DFT results

Crystal  Case  Method  Remark  Result
bare (110) face of tungsten  reaction [C7H5O2]* + MoCl5 → Cl* + [C7H5O2]MoCl4* at a full inhibitor layer of benzoic acid (bound by PhCOOH → C7H5O2* + ½ H2; 2.0 per nm²), 1.48 nm² of surface per supercell  optB88-vdW//r²SCAN+rVV10  not checked against measurements; from a constrained structure, not a true saddle  transition-state energy (relative to the separated reactants) -1.11 eV; activation barrier (from the adsorbed state) 0.52 eV
a-SiO2 (4.1 OH/nm²)  reaction O-H* + Ru(tmm)(CO)3 → O-Ru(CO)3(tmm·H)* (Ru(tmm)(CO)3 = tricarbonyl(trimethylenemethane)ruthenium) at a full inhibitor layer of octylphosphonic acid (bound by OctPO3H2 + OH* → PC8H18O3* + H2O; 4.1 per nm²), less one molecule per cell,, 1.45 nm² of surface per supercell  rev-vdW-DF2//r²SCAN+rVV10  not checked against measurements; an unconfirmed saddle; one patch of a glass that a learned potential made; the reference layer relaxed to a lower form; the slab has a lower form  transition-state energy (relative to the separated reactants) 1.61 eV; activation barrier (from the adsorbed state) 2.13 eV; shift of the transition-state energy by the inhibitor (inhibited less uninhibited surface, each at its best site) 1.38 eV
bare (0001) face of ruthenium  reaction [C4H9S]* + TiBr4 → Br* + [C4H9S]TiBr3 at a full inhibitor layer of butanethiol (bound by BuSH → C4H9S* + ½ H2; 5.7 per nm²), 1.57 nm² of surface per supercell  rev-vdW-DF2//r²SCAN+rVV10  not checked against measurements; from a constrained structure, not a true saddle; the top may be a constrained point on the way into the layer  transition-state energy (relative to the separated reactants) 2.64 eV
a-HfO2 (F coverage: 6.7 nm⁻²)  reaction [C6H6N]H* + Ru(EtCp)2 → [C6H6N]Ru(EtCp)* + EtCpH (Ru(EtCp)2 = bis(ethylcyclopentadienyl)ruthenium) at a full inhibitor layer of aniline (bound by aniline → aniline*; 3.3 per nm²), less one molecule per cell,, 1.19 nm² of surface per supercell  rev-vdW-DF2//r²SCAN+rVV10  not checked against measurements; an unconfirmed saddle; one patch of a glass that a learned potential made; other bonds change too; the slab has a lower form  transition-state energy (relative to the separated reactants) 2.07 eV; activation barrier (from the adsorbed state) 3.04 eV
bare TiN(100)  reaction Ru(acac)2(CO)2 → C12H13O6Ru* + H* (by C-H scission, with the H going to the surface's N; Ru(acac)2(CO)2 = bis(acetylacetonato)dicarbonylruthenium) at a full inhibitor layer of butanethiol (bound by BuSH → C4H9S* + ½ H2; 5.6 per nm²), 1.78 nm² cell  rev-vdW-DF2//r²SCAN+rVV10  not checked against measurements; from a constrained structure, not a true saddle; the inhibitors move aside, over an unknown barrier; the reference layer relaxed to a lower form  transition-state energy (relative to the separated reactants) 5.21 eV; activation barrier (from the adsorbed state) 5.61 eV; shift of the transition-state energy by the inhibitor (inhibited less uninhibited surface, each at its best site) 6.74 eV
bare (111) face of copper  reaction AlH3(NMe3) → AlH2(NMe3)* + H* (AlH3(NMe3) = trihydrido(trimethylamine)aluminium) at a full inhibitor layer of butanethiol (bound by BuSH → C4H9S* + ½ H2; 6.1 per nm²), 1.48 nm² of surface per supercell  optB88-vdW//r²SCAN+rVV10  not checked against measurements; a surface atom is drawn up, over an unknown barrier; from a constrained structure, not a true saddle  transition-state energy (relative to the separated reactants) 2.79 eV; activation barrier (from the adsorbed state) 3.19 eV
bare (110) face of molybdenum  reaction Hf(MeCp)2Me2 → HfC12H13* + H* + CH3* + CH3* (in which further bonds part too; Hf(MeCp)2Me2 = dimethylbis(methylcyclopentadienyl)hafnium), 1.12 nm² of surface per supercell  rev-vdW-DF2//r²SCAN+rVV10  r2SCAN+rVV10 missed its lab check on barriers; a higher saddle may lie on the way; crowded by its periodic images; other bonds change too  transition-state energy (relative to the separated reactants) -2.15 eV; largest barrier from a minimum on the path itself 0.24 eV